Simulation summary

## O2-LiCoO2 in P63mc
PBEsol results
remark: doubtful
average ε_∞: 8.863
polarization-averaged long-wavelength refractive index: 2.977

## Mg4ZrGeO8 in C2/m
SevenNet-l3i5 (machine-learned potential) results
incompressibility: 133 GPa

## tin telluride SnTe in Pnma
MACE-MPA-0 (machine-learned potential) results
remark: doubtful: it includes the strain energy of another functional's geometry
structural energy difference relative to the Cmcm form: -6.69 meV per atom

## GeZnO2 in R-3m
PBE+rVV10L results
orientationally averaged effective hole mass (harmonic average): 0.630 m_0

## CaMn2SbBi in P3m1
PBE results
calculated band gap: 0.00 eV

## intermetallic AgCu5AlSn in R3m
PBEsol results
density of states within about 0.2 eV of the Fermi energy: 0.251 states/eV per atom

## Cd5HgS6 in P3m1
PET-OMat-S (machine-learned potential) results
min. optical phonon freq. at Γ (imag. as negative): 22.49 1/cm

## ordered Ga0.5Al0.5As0.5Sb0.5 in P3m1
SevenNet-l3i5 (machine-learned potential) results
E_f: -0.27 eV per atom